Task: estimate the HSE06 result for PbNb2O6 [C2/m] (+1.5% biaxial strain in the (001) plane).
Answer: longest distance from Pb to its first shell of neighbours 2.559 Å and strain normal to the (001) plane -1.381 %

Task: estimate the PBEsol result for PbGe3Se2Te2 [Cm] (remark: without LO-TO splitting).
Answer: highest zone-center phonon 173 cm-1